DFT-r2SCAN gives ZnAuPt (Amm2) an electronic density of states N(EF) with SO coupling of 0.19 per eV per atom.

DFT-r2SCAN gives MnTaSi (Pnma) an electronic density of states N(EF) with SO coupling of 0.25 per eV per atom and an E_coh (SOC) of 5.71 eV atom⁻¹.

DFT-r2SCAN predicts that Ir2Rh3V3 (Immm) has an electronic density of states N(EF) with SO coupling of 0.81 per eV per atom and an E_coh (SOC) of 5.73 eV atom⁻¹.

r2SCAN+rVV10 predicts that Bi5Sr (Cmmm) has an electronic density of states N(EF) with SO coupling of 0.54 per eV per atom.

DFT-r2SCAN predicts that In2Ba5Sb (I4/mcm) has an electronic density of states N(EF) with SO coupling of 0.53 per eV per atom.

r2SCAN+rVV10 gives NpAg3Br6Cl2 (C2/m) an electronic density of states N(EF) with SO coupling of 0.44 per eV per atom.

DFT-r2SCAN gives Pt3Rh4Ni (I4/mmm) an electronic density of states N(EF) with SO coupling of 1.24 per eV per atom and an E_coh (SOC) of 5.16 eV atom⁻¹.

DFT-r2SCAN predicts that Pt6La5 (Cmmm) has an electronic density of states N(EF) with SO coupling of 0.63 per eV per atom and an E_coh (SOC) of 5.75 eV atom⁻¹.

DFT-r2SCAN predicts that Au4Sr2Ba3 (C2/m) has an electronic density of states N(EF) with SO coupling of 0.62 per eV per atom.

r2SCAN+rVV10 gives UIn2TlTe4 (P2/m) an electronic density of states N(EF) with SO coupling of 0.59 per eV per atom.

DFT-r2SCAN predicts that Sn3Cd3Th2 (Pmmm) has an electronic density of states N(EF) with SO coupling of 0.56 per eV per atom.

DFT-r2SCAN predicts that Au5Hf (C2/m) has an electronic density of states N(EF) with SO coupling of 0.43 per eV per atom.